[r²SCAN ΔSCF] α-quartz silicon dioxide in No. 154, nearest-neighbor Ga_Si–Na_i pair, charge 0, atom: Na with 6 O at 2.16 to 2.69 Å, part of the defect (remark: such values missed their lab check, which had only other elements): Na 1s binding energy minus that of interstitial sodium in charge state +1 = -1.27 eV, Na 1s initial-state CLS vs. Na_i (q = +1) = -1.21 eV, final-state component of the Na 1s CLS (vs. Na_i with q = +1) = -0.06 eV